Simulation summary

| Compound | Case | Method | Remark | Lower estimate of log10 of the relative uptake rate, Mo(110) vs. SiOCH, at T = 150 °C | Upper limit of log10 of the uptake rate on Mo(110) over that on SiOCH at 150 °C |
|---|---|---|---|---|---|
| bare Mo(110) vs. methylated amorphous SiO<sub>2</sub> standing in for SiOCH, σ(Si-CH<sub>3</sub>) = 2.8 nm⁻², σ(OH) = 1.4 nm⁻² | initial uptake of bis(ethylcyclopentadienyl)ruthenium after the inhibitor pyridine (100 Pa; a full layer wherever it stays), P<sub>prec</sub> = 10 Pa | transition-state theory on optB88-vdW//r2SCAN+rVV10 (no better than guessing on published processes) | r2SCAN+rVV10 missed its lab check on sticking probabilities; first steps on ideal surfaces, not a film's selectivity; one patch of a glass that a learned potential made; the limits are for a further step that takes 1 s or no time; the slab may have a lower form; this approach missed its lab check on selectivity; uptake on Mo(110) may be too high; uptake on SiOCH may be too high | -1.8 | 1.9 |